DFT results

r2SCAN run on YWN3 [Ama2] finished: elastic constant (C44) = 35.3 GPa, elastic constant (C55) = 93.1 GPa, elastic constant (C66) = 85.7 GPa